DFT results

| crystal | symmetry | method | remark | ΔE$_{mix}$ vs. Pm Zn$_4$S$_2$SeTe and Pm Mg$_4$S$_2$SeTe [meV atom⁻¹] |
|---|---|---|---|---|
| MgZn$_3$S$_2$SeTe | Pm | HSE06 | doubtful: it includes the strain energy of another functional's geometry | 35.06 |